ωB97X-D3(BJ) gives gaseous TaH2(SiHF2)Cp2 a dipole moment of 5.50 D.